Calculated properties

In experiments on CoSi2 (Fm-3m), the formation enthalpy is -102.8 kJ/mol. HSEsol predicts that fluorite-type cobalt disilicide (space group Fm-3m) has a ΔH_f of -0.38 eV atom⁻¹.
HSE06+D3 gives AlNi2Zr (space group Fm-3m) a ΔH_f of -0.68 eV atom⁻¹.
Experiment gives KOH (P21/m) a formation enthalpy of -424.7 kJ/mol, or -1.467 eV/atom (298 K). vdW-DF-cx predicts that potassium hydroxide (KOH) (space group P2_1/c) has a ΔH_f of -1.39 eV atom⁻¹.
As measured, InCl3 (C2/m) has a formation enthalpy of -128.4 kcal/mol, or -1.392 eV/atom (298 K). LAK gives InCl3 (space group C2/m) a ΔH_f of -1.53 eV atom⁻¹.
HSE predicts that orthorhombic perovskite NaO3Os has a ΔH_f of -1.26 eV atom⁻¹.
As measured, H3PO4 (P21/c) has a formation enthalpy of -1260 kJ/mol (298 K, relative to red phosphorus). GGA-PBEsol predicts that phosphoric acid (H3PO4) (space group P2_1/c) has a ΔH_f of -1.62 eV atom⁻¹.
r2SCAN+D3 gives Ru2TiGe (space group Fm-3m) a ΔH_f of -0.80 eV atom⁻¹.
When Ce2O3 (P-3m1) is measured, the formation enthalpy is -435 kcal/mol (298 K, combustion calorimetry). r2SCAN+D4 predicts that A-type cerium sesquioxide has a ΔH_f of -3.67 eV atom⁻¹.
Experimentally, TiAl3 (I4/mmm) has a formation enthalpy of -149.6 kJ/mol, or -0.38763 eV/atom (from fcc Al and alpha-Ti). BEEF-vdW predicts that D022 titanium trialuminide has a ΔH_f of -0.41 eV atom⁻¹.
Experimentally, FeB (Pnma) has a formation enthalpy of -71.1 kJ/mol (298 K). B3LYP gives B27 iron monoboride a ΔH_f of -0.08 eV atom⁻¹.
Experiment gives ThN (Fm-3m) a formation enthalpy of -93.5 kcal/mol (single crystal, 298 K). r2SCAN+rVV10, corrected for spin-orbit coupling gives rock-salt ThN (space group Fm-3m) a ΔH_f of -1.79 eV atom⁻¹.
HSE06+D3 gives AuCu3-type LuPd3 a ΔH_f of -1.08 eV atom⁻¹.